Within HSE06, an O monovacancy close to the am-Al2O3/beta-Ga2O3(-201) heterointerface (3-coordinated site (all Al) in amorphous Al2O3, 5.0 Å away from interface 1) (remark: one site in one model) is found to have a net spin polarization N↑ − N↓ in charge state +2 of 0.00 Bohr magnetons and a minimum aluminum–aluminum separation across the vacancy in the +2 charge state of 2.93 Å.
Within HSE06, interstitial H near the interface of Si3N4 on the polar faces of Al0.25Ga0.75N (0.1 Å into the amorphous Si3N4 from interface 2, the N face, (000-1), of Al0.25Ga0.75N against Si3N4, bonded to 1 N at charge +1, bonded to 1 Si at charge -1) (remark: one site in one model) is found to have a net spin polarization N↑ − N↓ in charge state -1 of 0.00 Bohr magnetons, a distance from the H atom to its nearest bonded neighbor, Si, in the -1 charge state of 1.466 Å and an intrinsic atomic orbital charge, H atom, q = -1 of -0.15 e.
a single Si vacancy in the near-interface region of Si3N4 on (001)-oriented Si (Δz = 9.3 Å into Si from interface 1, site with coordination 4 (all Si)) was studied in HSE06 (remark: one site in one model), where its net spin polarization N↑ − N↓ in charge state +1 equals 1 Bohr magnetons, its minimum silicon–silicon separation across the vacancy in the +1 charge state equals 2.87 Å and its Hirshfeld spin moment of the Si atom carrying the most spin, charge state +1 equals 0.48 Bohr magnetons.
Within HSE06, a single Si vacancy in the near-interface region of SiO2 on (111)-oriented Si (Δz = 4.7 Å into Si from interface 2, site with coordination 4 (all Si)) (remark: one site in one model) is found to have a net spin polarization N↑ − N↓ in charge state +1 of 1 Bohr magnetons, a minimum silicon–silicon separation across the vacancy in the +1 charge state of 2.69 Å and a Hirshfeld spin moment of the Si atom carrying the most spin, charge state +1 of 0.43 Bohr magnetons.